Within r2SCAN+rVV10, the etch step *La + *OH + HCl(g) → *La-Cl + H2O(g) (HCl turning OH into H2O) on hydroxylated hexagonal La2O3(0001), with 10.0 OH per nm² (cell area 1.20 nm²) (remark: the surface has many forms, and lower ones may exist; the surface is metastable, as it has a lower form) is found to have a final-state length of the newly formed La–Cl bond of 3.06 angstrom.